DFT results

Calculations on the aqueous equilibrium [NbO(OH)4(H2O)]⁻ ⇌ [NbO2(OH)3]²⁻ + H2O + H⁺ with DLPNO-CCSD(T)/CBS//B3LYP-D4 plus ωB97M-V/SMD solvation with no outer waters and a literature proton hydration energy (remark: the same calculation in ωB97M-V/SMD missed its lab check; the method's mean absolute error on like measurements is 4.4 log units) yield a pKa at 25 °C of 14.9.